DFT results

| Formula | Symmetry | Case | Functional | Remark | Isotropic component of the ¹⁷⁷Hf hyperfine tensor [MHz] | Axial hyperfine constant b of hafnium-177 with A∥ = a + 2b [MHz] |
|---|---|---|---|---|---|---|
| monoclinic HfO2 | P21/c | vacancy of O, charge -1, spin 1/2, on the O site with 4 Hf at a mean 2.20 Å, about C1 symmetry, nucleus: Hf with 6 O at 2.09 to 2.21 Å, 3.26 Å from the atom with the most spin | r2SCAN on HSE06 geometries | hardly checked against measurements for such a metal; the orbital term is left out, and may be large; the isotropic part lacks core polarization | -20.7 | 6.71 |
| monoclinic HZO | Pc, no. 7 | interstitial N atom, polar orthorhombic phase, Hf and Zr in alternate (001) planes, charge -2, spin 1/2, about C1 symmetry, nucleus: Hf with 7 O at 2.06 to 2.35 Å and 1 N at 2.46 Å, 2.46 Å from the atom with the most spin | DD-PBE0 on HSE06 geometries | this charge is never the stable one; the isotropic part lacks core polarization | 30.3 | 4.89 |
| HfSiO4 | I41/amd | N on O's site, charge +3, spin 1, about C1 symmetry, nucleus: Hf with 8 O at 2.00 to 2.68 Å, 3.66 Å from the atom with the most spin | PBEsol on HSE06 geometries | this charge is never the stable one; a lower, rearranged state exists; the isotropic part lacks core polarization | 2.64 | 0.59 |